Calculated properties

At the HSE06@PBE level, a neutral missing As atom (v<sub>As</sub>) in Ca<sub>2</sub>AsCl in P3m1 (36-atom cell) shows a theoretical widest gap near the Fermi level of 0.691 eV.
According to PBEsol, a (001)-oriented surface of InCl in Cmcm (9.0 Å film) has an ionization potential of 5.1 eV.
According to MACE-MPA-0+D3(BJ) (machine-learned potential), Hf2Se3S in P-3m1 has a formation energy of -1.5 eV/atom.
According to SCAN, a neutral missing Al atom (v<sub>Al</sub>) in fluorite-type Al<sub>2</sub>Cu (24-atom cell) has a density of states within about 0.4 eV of the Fermi level of 0.323 states/eV per atom.